DFT results

Formula, Symmetry, Functional, Mixing energy relative to NaHF₂ and NaHCl₂ in the Pnnm structure [meV atom⁻¹]
NaHClF, "Pmn2₁, orthorhombic", DFT (LDA), 21.53